Al at the Ir(111)/TiN(111) coincidence interface with N-terminated TiN, one solute atom per 1.02 nm², matched at 16:13 surface cells, rotated by 13.9°, TiN strained by 0.8% and 0.8% | r²SCAN (remark: not checked against measurements; an idealized interface, with no sites tried inside the TiN) | free-surface segregation energy from a substitutional site in bulk Ir (negative if bound) (solute on the Ir fracture surface) -0.62 eV
fcc Ir Σ9 (221)[1-10] symmetrical tilt grain boundary with P impurity, one solute atom per 0.89 nm² | r²SCAN (remark: not checked against measurements) | free-surface segregation energy from a substitutional site in bulk Ir (negative if bound) (solute at its most stable site on either fracture surface) -3.65 eV
interfacial Cu in the Ir(111)/Si3N4(0001) coincidence interface (beta polymorph of Si3N4), one solute atom per 1.60 nm², matched at 25:3 surface cells, rotated by 30°, Si3N4 strained by 3.2% and 3.2% | r²SCAN (remark: not checked against measurements; an idealized interface, with no sites tried inside the Si3N4; may not be fully relaxed; includes a transfer of charge that parted faces wouldn't have) | free-surface segregation energy from a substitutional site in bulk Ir (negative if bound) (solute on the Si3N4 fracture surface) 0.37 eV